DFT results

* cubic LaCoO3: DFT (PBEsol) density of states within about 0.2 eV of the Fermi energy 0.847 states/eV per atom, near-EF spin polarization -80.56 %
* Hf5FeZn4 (P4/mmm): DFT (r2SCAN) density of states within about 0.2 eV of the Fermi energy 0.368 states/eV per atom, near-EF spin polarization 9.80 %, maximum spin magnetic moment on a single atom 1.623 μ_B, atomic orbital magnetic moment (most magnetic element) 0.051 μ_B
* La2Pt2Pd4B (I4/mmm), biaxial ε∥ = +2%, (001) plane: DFT (PBEsol) density of states within about 0.2 eV of the Fermi energy 0.502 states/eV per atom, strain energy Es 7.084 meV atom⁻¹, average in-plane stress (σxx + σyy)/2 (tensile > 0) 2.896 GPa
* NbPd2CoSi4 (Pm), in the ZrPd2CoSi4 lattice: DFT (r2SCAN) density of states within about 0.2 eV of the Fermi energy 0.329 states/eV per atom
* YRh2Al2 (I4/mmm), on the lattice of YCo2Al2: hybrid DFT (HSE06) density of states within about 0.2 eV of the Fermi energy 0.445 states/eV per atom, shear modulus (VRH average) 28.60 GPa, Young's modulus (Voigt–Reuss–Hill average) 82.08 GPa, stiffness matrix element C11 247.4 GPa, stiffness matrix element C12 166.2 GPa, stiffness matrix element C13 206.9 GPa
* Sc3Al (Pm-3m): vdW-DF2 density of states within about 0.2 eV of the Fermi energy 1.507 states/eV per atom, average band velocity magnitude at EF 2.130 10⁵ m/s, shear modulus (VRH average) 38.80 GPa, Young's modulus (Voigt–Reuss–Hill average) 96.43 GPa, stiffness matrix element C11 102.2 GPa, stiffness matrix element C12 42.61 GPa
* Ta3Sb4 (I4/mmm), in the Zr3Sb4 lattice: hybrid DFT (HSE06) density of states within about 0.2 eV of the Fermi energy 0.422 states/eV per atom
* MnFeRhGe (F-43m): mBEEF density of states within about 0.2 eV of the Fermi energy 0.652 states/eV per atom, average band velocity magnitude at EF 2.016 10⁵ m/s, near-EF spin polarization 77.67 %, maximum spin magnetic moment on a single atom 3.393 μ_B
* HfNb4N5 (C2/m): rSCAN density of states within about 0.2 eV of the Fermi energy 0.357 states/eV per atom
* CrFe3 (Pmmn): DFT (PBEsol) density of states within about 0.2 eV of the Fermi energy 1.313 states/eV per atom, shear modulus (VRH average) 172.3 GPa, Young's modulus (Voigt–Reuss–Hill average) 436.5 GPa, isotropic Poisson ratio (VRH) 0.266, speed of sound (longitudinal, polycrystalline) 7.764 km/s, S-wave velocity of the polycrystalline material 4.381 km/s
* C15 LuNi2: LAK density of states within about 0.2 eV of the Fermi energy 0.613 states/eV per atom
* 6R-TaS2 (R3m), uniaxial ε_[1-100] = -2.4%, ε⊥ = 0: r2SCAN+D3(BJ) density of states within about 0.2 eV of the Fermi energy 0.535 states/eV per atom, strain energy Es 7.515 meV atom⁻¹, uniaxial stress (+ tensile, − compressive) -5.227 GPa
* ordered Zr0.75Ti0.25As (P3m1): OFR2 density of states within about 0.2 eV of the Fermi energy 0.376 states/eV per atom
* CaIn2Sb (P4/mmm): AM05 density of states within about 0.2 eV of the Fermi energy 0.423 states/eV per atom
* ScAu2Ga7 (I4/mmm): MS2 density of states within about 0.2 eV of the Fermi energy 0.313 states/eV per atom
* Nb2MnIn (P4/mmm): DFT (PBEsol) density of states within about 0.2 eV of the Fermi energy 0.746 states/eV per atom, average band velocity magnitude at EF 3.464 10⁵ m/s
* ScTiCoIn (P4mm): DFT (PBEsol) density of states within about 0.2 eV of the Fermi energy 1.084 states/eV per atom, average band velocity magnitude at EF 2.211 10⁵ m/s
* TaW5Mo (Fmm2), -4.5% (001) biaxial strain, out-of-plane dimension fixed: hybrid DFT (HSE06) density of states within about 0.2 eV of the Fermi energy 0.318 states/eV per atom, strain energy Es 158.5 meV atom⁻¹, average in-plane stress (σxx + σyy)/2 (tensile > 0) -39.65 GPa
* Lu3Ru2Pt (P4/mmm): WC density of states within about 0.2 eV of the Fermi energy 0.453 states/eV per atom
* Mg6SnAl (P4/mmm), +1.5% (100) biaxial strain, out-of-plane dimension fixed: MVS density of states within about 0.2 eV of the Fermi energy 0.345 states/eV per atom
* Nd2MnIr4As3 (P-4m2): MGGAC density of states within about 0.2 eV of the Fermi energy 0.451 states/eV per atom, near-EF spin polarization 0.63 %, maximum spin magnetic moment on a single atom 3.678 μ_B
* W3Pt (Pm-3n): DFT (PBEsol) density of states within about 0.2 eV of the Fermi energy 0.914 states/eV per atom, shear modulus (VRH average) 110.4 GPa, Young's modulus (Voigt–Reuss–Hill average) 297.2 GPa, stiffness matrix element C11 617.1 GPa, stiffness matrix element C12 171.9 GPa, stiffness matrix element C44 66.22 GPa
* Y3SiN (Cmcm): DFT (PBEsol) density of states within about 0.2 eV of the Fermi energy 0.909 states/eV per atom
* TaPtSe2Te2, two-dimensional (2D) nanosheet: LDA (VWN) density of states within about 0.2 eV of the Fermi energy 0.556 states/eV per atom